Simulation summary

r2SCAN+SOC run on CaHfPt2Sn in I-4m2 finished: formation energy from the elements = -0.90 eV per atom
PET-OMat-S (machine-learned potential) run on LaRu2Si2N in I4/mmm, -1.5% [110] uniaxial strain finished: frequency of the lowest Γ-point optical mode (negative values denote imaginary frequencies) = 74.11 cm-1
PBEsol on HSE06 bands+SOC run on chalcopyrite ZnSnN2 in I-42d, +2% [001] uniaxial strain finished: μn (directional avg., T = 300 K) = 2364 cm² V⁻¹ s⁻¹, μn (∥ stress, 300 K) = 2282 cm² V⁻¹ s⁻¹, average electron mobility perpendicular to the stress at room temperature = 2406 cm² V⁻¹ s⁻¹, orientation-averaged mobility of holes at room temperature = 81.44 cm² V⁻¹ s⁻¹, μp (∥ stress, 300 K) = 73.26 cm² V⁻¹ s⁻¹, average hole mobility perpendicular to the stress at room temperature = 85.54 cm² V⁻¹ s⁻¹; vs expt.: ZnSnN2 (phase not stated): electron mobility = 0.998 cm²/(V s) (film, nanostructure, 5.5e+17 carriers per cm³, nanocrystalline, annealed at 300 C in Ar)
GGA-PBEsol run on Na3WO3F3 in R3, -1.2% uniaxial strain along [0001] finished: atomic volume = 13.3 Å^3/atom